PBEsol predicts that Ga3As2Se [P-3m1] has a formation energy from the elements of -0.21 eV atom⁻¹.

r2SCAN+rVV10 predicts that CoI₃ [C2/m, no. 12] (+0.8% [010] uniaxial strain) has a longest center-to-vertex distance in the I coordination polyhedron of 2.605 Å and a mean lateral strain ε_lat of -0.208 %.

HSE06+D3 predicts that WMo2S2Se4 [Cm] (-1.2% biaxial strain in the (001) plane) has a longest center-to-vertex distance in the Se coordination polyhedron of 2.521 Å and an out-of-plane strain normal to (001) of 0.842 %.

WC predicts that LuB2C2 [P4/mbm] (+4.5% shear strain between [110] and [001]) has a density of electronic states g(E) within roughly 0.2 eV on either side of the Fermi level of 0.160 states/eV per atom.

rigid-ion Morse (force field) predicts that inverse spinel Mg2TiO4 [Imma] (-1.5% biaxial strain in the (010) plane) has a strain energy of 4.593 meV atom⁻¹ and an average in-plane stress (tensile positive) of -4.542 GPa.

r²SCAN gives Ba₂PtCuAl₄ [Amm2, no. 38] a formation energy from the elements of -0.58 eV atom⁻¹.

r²SCAN gives SrCrO₂ [P4/mmm, no. 123] ((100) in-plane biaxial strain of +1%) a largest single-site spin moment (m_max) of 3.376 μB, a strain energy of 1.871 meV atom⁻¹ and an average in-plane stress (tensile positive) of 2.430 GPa.

PBEsol gives Co₃Ni [P-6m2, no. 187] ((0001) in-plane biaxial strain of -0.5%) a total magnetic moment per atom of 1.39 μB per atom.

r²SCAN predicts that ordered ZnS₀.₅Te₀.₅ [R3m, no. 160] has an average volume per atom of 24.0 A^3/atom.

As measured, unstrained As2S3 (phase not stated) has a smallest direct gap of 2.9 eV (single crystal, optical absorption and reflectivity). HSE06+D3(BJ) gives orpiment (arsenic trisulfide) [P2₁/c, no. 14] (-1.2% [001] uniaxial strain) a theoretical lowest direct band-gap energy E_dir of 3.005 eV.

PBEsol gives SiGe₃N₄O₂ [P1, no. 1] a conduction-band effective mass of 0.37 m_0.

PET-OMat-S (machine-learned potential) predicts that Au₄Pt₃ [Imm2, no. 44] has a VRH shear modulus G of 25.59 GPa, a Young's modulus (Voigt–Reuss–Hill average) of 73.20 GPa, a Poisson's ratio from the Hill-averaged bulk and shear moduli of 0.430, a longitudinal wave speed cL in a polycrystal of 3.292 km s⁻¹, a transverse sound velocity vt of the polycrystalline aggregate of 1.151 km s⁻¹ and a θD from the mean sound velocity of 151.9 K.

LDA predicts that V₂PdAuS₄ [P312, no. 149] (+1% [0001] uniaxial strain) has a density of electronic states g(E) within roughly 0.4 eV on either side of the Fermi level of 0.484 states/eV per atom.

r2SCAN+rVV10 predicts that MgY₃Sn₂ [P4/mmm, no. 123] has a theoretical electronic band gap of 0.00 eV.

r²SCAN predicts that Ru2Mo2Si3Ge [P4mm] has a formation energy from the elements of -0.25 eV atom⁻¹.

LDA predicts that Ga₂Al₄N₃As₃ [P3m1, no. 156] (+0.8% [1-100] uniaxial strain) has a density of electronic states g(E) within roughly 0.4 eV on either side of the Fermi level of 0.103 states/eV per atom.